Calculated properties

At the r²SCAN level, terbium gallium oxide (Tb$_{4}$Ga$_{2}$O$_{9}$) (P2$_{1}$/c, no. 14) (remark: 4f levels left out) shows a calculated energy gap of 4.01 eV.
At the r2SCAN+rVV10 level, thallium indium phosphide (TlIn$_{3}$P$_{4}$) (P$\bar{4}$3m, no. 215) shows a calculated energy gap of 0.55 eV.
At the r2SCAN+rVV10 level, Sn4TeSe3 (Pm) shows a calculated energy gap of 0.71 eV.
According to G0W0 with spin-orbit coupling, hafnium(IV) oxide (HfO$_{2}$) (Pbcn, no. 60) has a calculated energy gap of 7.00 eV. When HfO2 (phase not stated) is measured, the band gap is 6.0 eV (gate oxide).
According to rev-vdW-DF2, bismuth monoselenide (BiSe) (C2/m, no. 12) has a calculated energy gap of 0.00 eV.
At the HSE level, copper dichloride (CuCl$_{2}$) (Pbca, no. 61) shows a calculated energy gap of 2.59 eV.
According to r2SCANh, CdGa20P20S (P3) has a calculated energy gap of 2.28 eV.
At the r2SCAN+D4 level, SbTeSe (C2/m, no. 12) (remark: without spin-orbit coupling) shows a calculated energy gap of 0.12 eV.